Mg$_{4}$CuPdGe$_{2}$ (space group P$\bar{6}$m2, No. 187) was studied in PET-OMat-S (machine-learned potential) (remark: without LO-TO splitting), where its highest optical phonon frequency at Γ equals 297 cm-1.
Ti$_{4}$Pd$_{4}$AgAu$_{3}$ (space group Imm2, No. 44) was studied in PET-OMat-S (machine-learned potential) (remark: without LO-TO splitting), where its highest optical phonon frequency at Γ equals 236 cm-1.
Within PET-OMat-S (machine-learned potential), W$_{3}$Ni$_{4}$ (space group I4/mmm, No. 139) (remark: without LO-TO splitting) is found to have a highest optical phonon frequency at Γ of 253 cm-1.
Li$_{2}$HgGeTe$_{2}$S$_{2}$ (space group C2, No. 5) was studied in PET-OMAD-S+D3(BJ) (machine-learned potential) (remark: without LO-TO splitting), where its highest optical phonon frequency at Γ equals 464 cm-1.
BaSb2Nb2O9 (space group I4/mmm) was studied in MACE-MPA-0+D3(BJ) (machine-learned potential) (remark: without LO-TO splitting), where its highest optical phonon frequency at Γ equals 750 cm-1.
Al$_{3}$P$_{2}$As (space group P3m1, No. 156) was studied in PET-MAD-S 1.6 (machine-learned potential) (remark: without LO-TO splitting), where its highest optical phonon frequency at Γ equals 439 cm-1.
Within SevenNet-l3i5+D3(BJ) (machine-learned potential), CsTaSb$_{2}$O$_{8}$ (space group C2/m, No. 12) (remark: without LO-TO splitting) is found to have a highest optical phonon frequency at Γ of 871 cm-1.
Within r²SCAN, USi$_{3}$ (space group Pm$\bar{3}$m, No. 221) (remark: without LO-TO splitting) is found to have a highest optical phonon frequency at Γ of 310 cm-1.